When N on O's site next to N on O's site in monoclinic ZrO2 [P21/c] (charge +3, spin 1/2, on the O site with 3 Zr at a mean 2.09 Å and the O site with 3 Zr at a mean 2.09 Å, about C1 symmetry, nucleus: Zr with 5 O at 2.01 to 2.13 Å and 2 N at 2.30 to 2.36 Å, 2.3 Å from the atom with the most spin) is calculated with HSE06, the quadrupolar coupling constant of ⁹¹Zr is 55.2 MHz, the η_EFG is 0.80, the N↑ − N↓ in the atom's Voronoi cell is 0.077 electrons, the atomic s spin population ρs (PAW sphere) is 0.003 electrons, the Np↑ − Np↓ in the atom's PAW sphere is 0.005 electrons and the d-orbital spin population in the atom's PAW sphere is 0.043 electrons.

When N on O's site near the interface of amorphous HfO2 on amorphous In3GaZn2O8 (0.5 Å into the amorphous HfO2 from interface 1, at a site bonded to 2 Hf + 1 In + 1 Zn) is calculated with HSE06 (remark: one site in one model; this method missed its lab check), the isotropic hyperfine coupling constant A_iso of the 14N nucleus with the most spin density, charge state +2 is 26.0 MHz.

When the Fᵢ-Se_Si associate in diamond cubic Si (charge 0, spin 1/2, about Cs symmetry, nucleus: F with 1 Si at 1.62 Å, part of the defect, 3.13 Å from the atom with the most spin) is calculated with PBEsol on HSE06 geometries (remark: probably depends on the cell's size; sensitive to the k-mesh; in a test radical the isotropic part was over 25% off the all-electron value), the isotropic ¹⁹F hyperfine coupling constant is 20.7 MHz and the anisotropic ¹⁹F hyperfine constant b (A∥ = a + 2b) is 4.91 MHz.

We ran r²SCAN on r²SCAN+rVV10 geometries on a free-standing (011) film of 8 cation layers cut from polar orthorhombic (Pca21) Hf0.5Zr0.5O2 (polar axis c, Hf and Zr in alternate planes, 1×2 cell, with 3 × (OH⁻ added on the positive face and H⁺ added on the negative face) per 75 Å² cell) (remark: not checked against measurements; includes the effect of the field from its faces' net charge; it may have no barrier to the lower form; only metastable) and found that its slab energy in excess of the bulk crystal and free H₂O at 0 K, divided by the total area of both surfaces is 0.987 J/m2 and its E_form from bulk monoclinic P21/c and free molecular H₂O at 0 K is 343.4 meV per cation.

We ran DD-PBE0 on HSE06 geometries on the Sn_Hf-N_O associate in monoclinic HfO₂ [P2₁/c, #14] (charge +2, spin 1/2, on the O site with 3 Hf at a mean 2.08 Å, about C1 symmetry, nucleus: O with 3 Hf at 2.05 to 2.15 Å, 2.6 Å from the atom with the most spin) and found that its isotropic hyperfine parameter a for ¹⁷O is -5.95 MHz, its A_dip(¹⁷O) (A∥ = A_iso + 2A_dip) is -5.54 MHz and its N↑ − N↓ in the atom's Voronoi cell is 0.033 electrons.

We ran PBEsol on the band of the bend of OH bonded to Si (mixed with the Si-O stretch of OH bonded to Si; motion of the slab's own bonds; the lower in wavenumber of 2 such; 5 modes per cell) at the reacting site before the step O-H* + HfCl4 → O-HfCl3* + HCl on amorphous SiO2 with 4.1 OH per nm² (1.5 nm² cell) (remark: not checked against measurements; one small patch, and a learned potential made the glass) and found that its infrared intensity per cell for polarization perpendicular to the surface is 160 km/mol.

When an isolated slab with 6 metal-atom layers built from bulk ferroelectric Pca21 ZrO₂ in the (001) orientation (polar direction c, 1×2 lateral cell, positive face capped with 2 OH⁻ and negative face with 2 H⁺, 1 Ca atoms on the Zr sublattice and 1 vacant O site per 53 Å² cell, dopants confined to the outermost cation layer of the positive-polarity face) is calculated with r²SCAN+rVV10 (remark: not checked against measurements; the doped film is only metastable; sensitive to the arrangement of H; the k-mesh can miss a band edge), the IP of the P+ surface is 7.23 eV, the E_vac − E_VBM at the negative polar surface is 5.47 eV, the depth of the conduction band minimum below the vacuum level of the positive polar face is 3.48 eV, the depth of the conduction band minimum below the vacuum level of the negative polar face is 1.72 eV and the calculated E_gap (counting any surface states) is 3.8 eV.

We ran r2SCAN on S-doped InAlP₂ (P4̅m2), 6.25% S_P, 1.4×10²¹ cm⁻³ (ordered alloy, neutral dopants in a periodic supercell, undoped r2SCAN lattice parameters) (remark: not checked against measurements) and found that its shift of the Fermi level relative to the conduction band edge due to spin-orbit coupling (rigid-band undoped host, same electron count) is 0.023 eV.

When SiF₄ adsorbed on monolayer WS₂ (freestanding) (not dissociated, surface concentration 0.72E14 cm-2) is calculated with RPBE-D3//r²SCAN+rVV10 (remark: not checked against measurements), the ΔE_ads (negative means binding) is -0.24 eV.

When the cleavage of the Ge–Si bond by HF in water for the Ge(SiH₃)(OH)₂-SiH₃ cluster model of SiGe (direct reaction in 1 M etchant without forming an adduct, 2 extra explicit solvent waters) is calculated with LC-ωPBE-D3(BJ)/SMD//B3LYP-D4 (remark: this method missed its lab check), the ΔG of the reactant complex vs. separated reactants (25 °C) is 21.3 kJ mol⁻¹, the Gibbs energy of the first transition state relative to the separated reactants (Ge-F forms, Ge-Si breaks and 2 H transfers, 25 °C) is 174.0 kJ/mol, the ΔG(INT) relative to isolated reactants (bond cleaved, new group on central atom, T = 25 °C) is 159.6 kJ mol⁻¹, the Gibbs energy ΔG at 25 °C of transition state 2 (2 hydrogen transfers) referenced to infinitely separated reactants is 158.8 kJ mol⁻¹ and the ΔG(separated reactants → product complex) at 25 °C is -12.4 kJ mol⁻¹.

We ran HISS + one-dimensional multiphonon theory with HSE06 coupling on N on As's site next to a vacancy of As in zinc-blende GaAs [F-43m] (net spin 1 μB at charge 0 and 0 μB at charge -1, in a metastable form at charge 0) (remark: one charge is never the lowest (negative U); one vibration describes it poorly; from an extrapolated curve; such values missed their lab check badly, and real capture can be far faster) and found that its direct multiphonon hole capture cross-section at 300 K, charge state -1 is 4.5e-15 cm².

We ran LAK ΔSCF on r²SCAN geometries on an O atom (neighbours Ga at 1.86 Å (which has 4 O), Ga at 1.90 Å (5 O), Ga at 1.99 Å (5 O)) in amorphous Ga-Zn oxide (Ga:Zn = 5:1) (defect-free, quenched sample 5) (remark: not checked against measurements; a learned potential made the glass) and found that its ΔEB(O 1s) with respect to the pristine-film O average is 0.26 eV.